Crystal  Symmetry  Case  Method  Remark  Isotropic ²⁷Al hyperfine coupling a [MHz]  Axial ²⁷Al hyperfine coupling b (A∥ = a + 2b) [MHz]
w-AlN  -  Li–Ge complex (Li_Al–Ge_Al), charge 0, spin 1/2, about Cs symmetry, nucleus: Al with 4 N at 1.87 to 1.90 Å, 1.89 Å from the atom with the most spin  PBEsol on HSE06 geometries  the isotropic part lacks core polarization  -19.6  0.83
alpha-Al2O3  R-3c  N–Ge complex (N_O–Ge_Al), charge -1, spin 1/2, about C1 symmetry, nucleus: Al with 6 O at 1.82 to 1.99 Å, 3.59 Å from the atom with the most spin  PBEsol on HSE06 geometries  this charge is never the stable one; the isotropic part lacks core polarization  11.4  0.66